Computed values

The reaction Hf(MeCp)2Me(OMe) → C14H19HfO* + H* (by C-H scission; Hf(MeCp)2Me(OMe) = methoxo(methyl)bis(methylcyclopentadienyl)hafnium) at a full inhibitor layer of aniline (bound by aniline → C6H6N* + ½ H2; 1.9 per nm²) on bare Ru(0001) (1.57 nm² cell, gas at 10 Pa) was studied in transition-state theory on rev-vdW-DF2//r²SCAN+rVV10 (remark: not checked against measurements; assumes that the H is carried off; with estimated vibrations), where its log10 of the net rate per site in s⁻¹, ignoring competing reactions (150 °C) equals 0.5, its log10 of the net rate per site in s⁻¹, ignoring competing reactions (250 °C) equals -0.5 and its log10 of the net rate per site in s⁻¹, ignoring competing reactions (350 °C) equals -1.1.
The reaction N-H* + MoO2Cl2 → N-MoO2Cl* + HCl at a full inhibitor layer of butyltrihydroxysilane (bound by Si(nBu)(OH)3 + NH2* → SiC4H11O3* + NH3; 3.4 per nm²) on amorphous Si3N4 film surface with NH2 and NH site densities of 4.3 and 4.3 nm⁻², respectively (1.16 nm² cell, gas at 10 Pa) was studied in transition-state theory on HSE06-D3(BJ)//r²SCAN+rVV10 (remark: not checked against measurements; an unconfirmed saddle; its edge-sharing tetrahedra may be unusually reactive; one patch of a glass that a learned potential made; other bonds change too; the separated products may be too high; the slab has a lower form; with estimated vibrations), where its log10 of the net rate per site in s⁻¹, ignoring competing reactions (250 °C) equals -16.1, its log10 of the net rate per site in s⁻¹, ignoring competing reactions (400 °C) equals -12.7 and its log10 of the net rate per site in s⁻¹, ignoring competing reactions (550 °C) equals -10.5.
The reaction O-H* + HfCp2Me2 → O-Hf(C5H5)Me2* + CpH (HfCp2Me2 = bis(cyclopentadienyl)dimethylhafnium) on amorphous Al2O3 film surface with an areal OH density of 7.2/nm² (1.11 nm² cell, gas at 10 Pa) was studied in transition-state theory on ωB97M-V//r²SCAN+rVV10 (remark: r2SCAN+rVV10 missed its lab check on sticking probabilities; a lower path may exist; includes a surface proton's move; one patch of a glass that a learned potential made; the slab has a lower form; with estimated vibrations), where its log10 of the net rate per site in s⁻¹, ignoring competing reactions (150 °C) equals -2.0, its log10 of the net rate per site in s⁻¹, ignoring competing reactions (250 °C) equals -2.2, its log10 of the net rate per site in s⁻¹, ignoring competing reactions (350 °C) equals -2.3 and its log10 of the net rate per site in s⁻¹, ignoring competing reactions (450 °C) equals -2.3.
Within transition-state theory on r²SCAN+rVV10, the reaction Mo(CO)6 → Mo(CO)5* + CO* at a full inhibitor layer of aniline (bound by aniline → C6H6N* + ½ H2; 2.0 per nm²), less one molecule per cell, on clean W(110) (1.48 nm² cell, gas at 10 Pa) (remark: not checked against measurements; from a constrained structure, not a true saddle; other bonds change too; with estimated vibrations) is found to have a log10 of the net rate per site in s⁻¹, ignoring competing reactions (150 °C) of 4.2, a log10 of the net rate per site in s⁻¹, ignoring competing reactions (250 °C) of 4.2 and a log10 of the net rate per site in s⁻¹, ignoring competing reactions (350 °C) of 4.1.
Within transition-state theory on optB88-vdW//r²SCAN+rVV10, the reaction aniline → C6H6N* + H* (by C-H scission) on bare NiSi(010), in the setting Pnma, whose b is the shortest axis (1.13 nm² cell, gas at 10 Pa) (remark: r2SCAN+rVV10 missed its lab check on sticking probabilities; assumes that the H is carried off; the slab has a lower form; with estimated vibrations) is found to have a log10 of the net rate per site in s⁻¹, ignoring competing reactions (150 °C) of 1.1, a log10 of the net rate per site in s⁻¹, ignoring competing reactions (250 °C) of 3.3, a log10 of the net rate per site in s⁻¹, ignoring competing reactions (350 °C) of 3.5 and a log10 of the net rate per site in s⁻¹, ignoring competing reactions (450 °C) of 2.7.
The reaction O-H* + HfCl4 → O-HfCl3* + HCl on amorphous Si2N2O with 1.7 NH2, 3.4 OH and 3.4 NH per nm² (1.18 nm² cell, gas at 10 Pa) was studied in transition-state theory on r²SCAN+rVV10 (remark: this method missed its lab check on sticking probabilities; includes a surface proton's move; its edge-sharing tetrahedra may be unusually reactive; one patch of a glass that a learned potential made; the adsorbed by-product has given its proton to another atom; the saddle may be that of another motion; the slab has a lower form), where its log10 of the net rate per site in s⁻¹, ignoring competing reactions (150 °C) equals -0.3, its log10 of the net rate per site in s⁻¹, ignoring competing reactions (250 °C) equals 2.7, its log10 of the net rate per site in s⁻¹, ignoring competing reactions (350 °C) equals 3.9 and its log10 of the net rate per site in s⁻¹, ignoring competing reactions (450 °C) equals 3.8.
Within transition-state theory on optB88-vdW//r²SCAN+rVV10, the reaction MoCp2H2 → MoH(C5H5)2* + H* (MoCp2H2 = bis(cyclopentadienyl)dihydridomolybdenum) at a full inhibitor layer of bis(dimethylamino)dimethylsilane (bound by SiMe2(NMe2)2 → SiC6H17N2* + ½ H2; 2.0 per nm²) on clean Mo(110) (1.54 nm² cell, gas at 10 Pa) (remark: not checked against measurements; from a constrained structure, not a true saddle; other bonds change too; the inhibitors move aside, over an unknown barrier; the top may be a constrained point on the way into the layer; with estimated vibrations) is found to have a log10 of the net rate per site in s⁻¹, ignoring competing reactions (150 °C) of -12.1, a log10 of the net rate per site in s⁻¹, ignoring competing reactions (250 °C) of -10.0 and a log10 of the net rate per site in s⁻¹, ignoring competing reactions (350 °C) of -8.5.
The reaction O-H* + Mo(MeCp)(CO)2(NO) → O-Mo(CO)2(NO)* + MeCpH (Mo(MeCp)(CO)2(NO) = dicarbonyl(methylcyclopentadienyl)(nitrosyl)molybdenum) on O-covered TiN(111) (1 ML O in the sites the next N layer would occupy), 1/3 of the O carrying H (0.93 nm² cell, gas at 10 Pa) was studied in transition-state theory on rev-vdW-DF2//r²SCAN+rVV10 (remark: this method missed its lab check on sticking probabilities; the path was followed in a higher electronic state), where its log10 of the net rate per site in s⁻¹, ignoring competing reactions (150 °C) equals -10.7, its log10 of the net rate per site in s⁻¹, ignoring competing reactions (250 °C) equals -9.0, its log10 of the net rate per site in s⁻¹, ignoring competing reactions (350 °C) equals -7.9 and its log10 of the net rate per site in s⁻¹, ignoring competing reactions (450 °C) equals -7.0.
The reaction O-H* + HfI4 → O-HfI3* + HI at a full inhibitor layer of acetic acid (bound by AcOH + OH* → C2H3O2* + H2O; 3.4 per nm²) on amorphous SiO2 with 4.1 OH per nm² (1.45 nm² cell, gas at 10 Pa) was studied in transition-state theory on HSE06-D3(BJ)//r²SCAN+rVV10 (remark: not checked against measurements; a higher saddle may lie on the way; an unconfirmed saddle; one patch of a glass that a learned potential made; the slab has a lower form; with estimated vibrations), where its log10 of the net rate per site in s⁻¹, ignoring competing reactions (150 °C) equals 2.6, its log10 of the net rate per site in s⁻¹, ignoring competing reactions (250 °C) equals 3.9 and its log10 of the net rate per site in s⁻¹, ignoring competing reactions (350 °C) equals 3.9.
Within transition-state theory on rev-vdW-DF2//r²SCAN+rVV10, the reaction O-H* + MoO2Cl2 → O-MoO2Cl* + HCl at a full inhibitor layer of butanal (bound by butanal + H* → C4H9O*; 3.0 per nm²), less one molecule per cell, on m-ZrO2(-111) hydroxylated with 4.5 bridging OH nm⁻² (1.33 nm² cell, gas at 10 Pa) (remark: not checked against measurements; from a constrained structure, not a true saddle; other bonds change too; the products lie above the transition state; with estimated vibrations) is found to have a log10 of the net rate per site in s⁻¹, ignoring competing reactions (250 °C) of 4.1, a log10 of the net rate per site in s⁻¹, ignoring competing reactions (400 °C) of 4.1 and a log10 of the net rate per site in s⁻¹, ignoring competing reactions (550 °C) of 3.9.
The reaction O-H* + Ru(tmm)(CO)3 → O-Ru(CO)3(tmm·H)* (Ru(tmm)(CO)3 = tricarbonyl(trimethylenemethane)ruthenium) at a full inhibitor layer of (dimethylamino)trimethylsilane (bound by SiMe3(NMe2) + H* → SiC3H9* + C2H7N; 2.5 per nm²), less one molecule per cell, on OH-terminated disordered RuO2 layer on Ru(0001) at 3.8 OH/nm², modelling native ruthenium oxide (1.57 nm² cell, gas at 10 Pa) was studied in transition-state theory on r²SCAN+rVV10 (remark: not checked against measurements; one patch of a glass that a learned potential made; other bonds change too; the product can fall back, so it assumes a further step that takes 1 s; with estimated vibrations), where its log10 of the net rate per site in s⁻¹, ignoring competing reactions (150 °C) equals -11.4, its log10 of the net rate per site in s⁻¹, ignoring competing reactions (250 °C) equals -11.9 and its log10 of the net rate per site in s⁻¹, ignoring competing reactions (350 °C) equals -12.3.
The reaction Mo(NtBu)2(NMe2)2 → Mo(NtBu)(NMe2)2* + NtBu* (Mo(NtBu)2(NMe2)2 = bis(tert-butylimido)bis(dimethylamido)molybdenum) on clean C54-TiSi2(001) (1.57 nm² cell, gas at 10 Pa) was studied in transition-state theory on r²SCAN+rVV10 (remark: this method missed its lab check on sticking probabilities; a lower path may exist; includes a rearrangement of the surface; other bonds change too; the adsorbed molecule has a nearly broken bond; the slab has a lower form; with estimated vibrations), where its log10 of the net rate per site in s⁻¹, ignoring competing reactions (150 °C) equals 4.2, its log10 of the net rate per site in s⁻¹, ignoring competing reactions (250 °C) equals 4.1, its log10 of the net rate per site in s⁻¹, ignoring competing reactions (350 °C) equals 4.1 and its log10 of the net rate per site in s⁻¹, ignoring competing reactions (450 °C) equals 4.0.